DFT results

compound, space group, case, theory, result, experimental value
HgZn4S5, I-4, -, DFT-r2SCAN, density 5.00 g/cm³; energy above competing phases 13 meV/atom; cohesive energy 2.92 eV/atom, -
monoclinic CaMgCl4, P2/m, -, r2SCAN+rVV10, density 2.36 g/cm³; energy above competing phases 31 meV/atom; cohesive energy 4.03 eV/atom, -
monoclinic TiRe2FeAl2, C2/m, -, DFT-r2SCAN, density 10.37 g/cm³; energy above competing phases 175 meV/atom; cohesive energy 5.49 eV/atom; states at Fermi level 0.53 per eV per atom, -
monoclinic LiSrScN2, P2_1/c, -, DFT-r2SCAN, density 3.72 g/cm³; energy above competing phases 40 meV/atom; cohesive energy 4.59 eV/atom, -
tetragonal In4SnBi2Te, P4mm, -, r2SCAN+rVV10, density 7.84 g/cm³; energy above competing phases 81 meV/atom; cohesive energy 2.76 eV/atom; states at Fermi level 0.41 per eV per atom, -
monoclinic aluminum (Al), Pm, NSP calculation, DFT-r2SCAN, density 2.50 g/cm³; cohesive energy 3.53 eV/atom; states at Fermi level 0.351 per eV per atom, "Al (Fm-3m): cohesive energy 326 kJ/mol (heat of sublimation); Al (fcc, Fm-3m): density 2.702 g/cm³ (293 K)"
orthorhombic Rb2CdZn5O7, Pmn2_1, -, r2SCAN+rVV10, density 5.80 g/cm³; energy above competing phases 25 meV/atom; cohesive energy 3.65 eV/atom, -
orthorhombic AlZr3GeSiSe3, Pmn2_1, -, DFT-r2SCAN, density 6.16 g/cm³; energy above competing phases 17 meV/atom; cohesive energy 5.24 eV/atom; states at Fermi level 0.20 per eV per atom, -
Li2Ca2SiTe, P21/c, -, DFT-r2SCAN, density 3.00 g/cm³; cohesive energy 3.28 eV/atom, -
trigonal KMg4SbTe3, P-3m1, -, optB86b-vdW, density 3.56 g/cm³; energy above competing phases 11 meV/atom, -
BaSO4, Pnma, -, DFT-r2SCAN, density 4.45 g/cm³; cohesive energy 5.15 eV/atom, "density 4.5 g/cm³ (barite, pure), cohesive energy 2929 kJ/mol, or 5.06 eV per atom (298.15 K, enthalpy of atomisation at 298 K)"
cubic Mg4Al6O12Te, I-43m, -, DFT-r2SCAN, density 2.92 g/cm³; energy above competing phases 32 meV/atom; cohesive energy 5.85 eV/atom, -